* Mo(110)-(2×1) with 0.5 ML of O in threefold hollow sites, C atom (bonded to 2 H and 2 C; one of 2 alike) of intact adsorbed BuNH2, coverage 0.89 × 10¹⁴ cm⁻²: r2SCAN on r2SCAN+rVV10 geometries ground-state Bader charge of C 0.05 e, max–min spread in initial-state C 1s chemical shifts among like atoms 0.25 eV
* bare (0001) surface of α-Al₂O₃, C atom (bonded to 3 H and N; one of 4 alike) of intact adsorbed Zr(NEtMe)4, coverage 0.73 × 10¹⁴ cm⁻²: r2SCAN on r2SCAN+rVV10 geometries ground-state Bader charge of C 0.23 e, QTAIM charge of C in the presence of the core hole, including the hole's charge -0.80 e, extra electrons in the adsorbate's Bader volumes with the core hole relative to the ground state (overestimate of charge transfer) 0.12, max–min spread in initial-state C 1s chemical shifts among like atoms 0.11 eV
* Ir(111) with one fcc-bound O atom per four top-layer Ir atoms (2×2 periodicity), C atom (bonded to N and 2 C; C-N 1.36 Å, C-C 1.40 to 1.41 Å) of intact adsorbed benzotriazole, coverage 0.98 × 10¹⁴ cm⁻²: r2SCAN on r2SCAN+rVV10 geometries ground-state Bader charge of C 0.52 e, QTAIM charge of C in the presence of the core hole, including the hole's charge -0.82 e, extra electrons in the adsorbate's Bader volumes with the core hole relative to the ground state (overestimate of charge transfer) 0.67
* Ru(0001) (clean surface), C atom (bonded to 3 H and C) of intact adsorbed EtOH, coverage 0.99 × 10¹⁴ cm⁻²: r2SCAN on r2SCAN+rVV10 geometries ground-state Bader charge of C 0.07 e, QTAIM charge of C in the presence of the core hole, including the hole's charge -1.11 e, extra electrons in the adsorbate's Bader volumes with the core hole relative to the ground state (overestimate of charge transfer) 0.34
* hydroxylated monoclinic HfO2(-111), with 2.3 terminal OH and 2.3 bridging OH per nm², C atom (bonded to 2 H and 2 C; one of 2 alike) of intact adsorbed BuSH, coverage 0.76 per nm²: r2SCAN on r2SCAN+rVV10 geometries ground-state Bader charge of C 0.06 e, QTAIM charge of C in the presence of the core hole, including the hole's charge -1.04 e, extra electrons in the adsorbate's Bader volumes with the core hole relative to the ground state (overestimate of charge transfer) 0.09
* α-cristobalite SiO₂(101) surface with 4.9 single silanol groups per nm², C atom (in C4H10AlO4; bonded to H, O and 2 C) of the adsorbed product of the step O-AlMe(OiPr)* + O3 → O-Al(OiPr)(OOOMe)* (earlier: AlMe2(OiPr) monomer binds at O-H and loses Me as CH4), coverage 0.61 × 10¹⁴ cm⁻²: r2SCAN on r2SCAN+rVV10 geometries (remark: the product may have lower forms) ground-state Bader charge of C 0.58 e, QTAIM charge of C in the presence of the core hole, including the hole's charge -0.55 e, extra electrons in the adsorbate's Bader volumes with the core hole relative to the ground state (overestimate of charge transfer) 0.08
* bare Si(100) slab with p(2×2) dimer buckling, C atom (bonded to O and 2 C, and to Si of the surface) of intact adsorbed hexafluoroacetylacetone (enol), coverage 0.85 × 10¹⁴ cm⁻²: r2SCAN on r2SCAN+rVV10 geometries ground-state Bader charge of C 0.02 e, QTAIM charge of C in the presence of the core hole, including the hole's charge -0.74 e, extra electrons in the adsorbate's Bader volumes with the core hole relative to the ground state (overestimate of charge transfer) 0.30
* clean TiN(100) surface, C atom (bonded to 2 H and 2 C) of intact adsorbed EtCOOH, coverage 0.86 × 10¹⁴ cm⁻²: r2SCAN on r2SCAN+rVV10 geometries (remark: at best metastable, as a reacted form is lower; the hole is probably overscreened in this small cell; a charge-transfer final state, so the main line may lie higher) QTAIM charge of C in the presence of the core hole, including the hole's charge -1.08 e, extra electrons in the adsorbate's Bader volumes with the core hole relative to the ground state (overestimate of charge transfer) 0.79
* am-InGaZnO₄ with a surface OH concentration of 6.9 per nm², C atom (bonded to 3 H and Si; one of 3 alike) of intact adsorbed SiMe3Cl, coverage 0.86 × 10¹⁴ cm⁻²: r2SCAN on r2SCAN+rVV10 geometries (remark: one small patch, and a learned potential made the glass; the surface is metastable, as it has a lower form; partly dissociated, with a bond stretched by over 18%; at best metastable, as a reacted form is lower) ground-state Bader charge of C -0.71 e, QTAIM charge of C in the presence of the core hole, including the hole's charge -1.41 e, extra electrons in the adsorbate's Bader volumes with the core hole relative to the ground state (overestimate of charge transfer) 0.09, max–min spread in initial-state C 1s chemical shifts among like atoms 0.19 eV
* Rh(111) (clean surface), C atom (bonded to 3 H and Si; C-Si 1.86 Å; one of 5 alike) of intact adsorbed SiMe3(NHSiMe3), coverage 1.01 × 10¹⁴ cm⁻²: r2SCAN on r2SCAN+rVV10 geometries (remark: at best metastable, as a reacted form is lower) ground-state Bader charge of C -0.72 e, QTAIM charge of C in the presence of the core hole, including the hole's charge -1.42 e, extra electrons in the adsorbate's Bader volumes with the core hole relative to the ground state (overestimate of charge transfer) 0.35, max–min spread in initial-state C 1s chemical shifts among like atoms 0.19 eV
* Cu(111) (clean surface), C atom (in C5CrO5; bonded to O and Cr) of reacted Cr(CO)6 (split into C5CrO5 (on Cu) and CO (on Cu)), coverage 1.14 × 10¹⁴ cm⁻²: r2SCAN on r2SCAN+rVV10 geometries (remark: other products may be lower) ground-state Bader charge of C 0.95 e
* gaseous tetrakis(diethylamido)titanium (Ti(NEt2)4), C atom (bonded to 2 H, N and C; one of 8 alike), isolated molecule: r2SCAN on r2SCAN+rVV10 geometries ground-state Bader charge of C 0.42 e, QTAIM charge of C in the presence of the core hole, including the hole's charge -0.73 e, max–min spread in initial-state C 1s chemical shifts among like atoms 0.27 eV
* clean RuAl(110) surface, C atom (bonded to 2 H and 2 C; one of 2 alike) of intact adsorbed BuSH, coverage 1.00 × 10¹⁴ cm⁻²: r2SCAN on r2SCAN+rVV10 geometries (remark: at best metastable, as a reacted form is lower; the hole is probably overscreened in this small cell; a charge-transfer final state, so the main line may lie higher) QTAIM charge of C in the presence of the core hole, including the hole's charge -1.06 e, extra electrons in the adsorbate's Bader volumes with the core hole relative to the ground state (overestimate of charge transfer) 0.46
* β-Si3N4(0001) with 6.0 NH2 and 6.0 NH per nm², C atom (in C6H19HfN4; bonded to 3 H and N; one of 2 alike) of the adsorbed product of the step N-Hf(NEtMe)3* + N2H4 → N-Hf(NEtMe)2(NHNH2)* + HNEtMe (earlier: Hf(NEtMe)4 binds at N-H and loses NEtMe as HNEtMe), coverage 0.67 per nm²: r2SCAN on r2SCAN+rVV10 geometries (remark: the product may have lower forms) ground-state Bader charge of C 0.35 e, QTAIM charge of C in the presence of the core hole, including the hole's charge -0.74 e, extra electrons in the adsorbate's Bader volumes with the core hole relative to the ground state (overestimate of charge transfer) 0.14, max–min spread in initial-state C 1s chemical shifts among like atoms 0.28 eV
* bare cubic TaN(100), distorted, C atom (in C5H7O; bonded to O and 2 C) of reacted acetylacetone (enol) (split into C5H7O (on Ta) and OH (on Ta)), coverage 0.65 per nm²: r2SCAN on r2SCAN+rVV10 geometries (remark: the thin slab distorts; the surface is metastable, as it has a lower form; other products may be lower) ground-state Bader charge of C 0.64 e, QTAIM charge of C in the presence of the core hole, including the hole's charge -0.48 e, extra electrons in the adsorbate's Bader volumes with the core hole relative to the ground state (overestimate of charge transfer) 1.06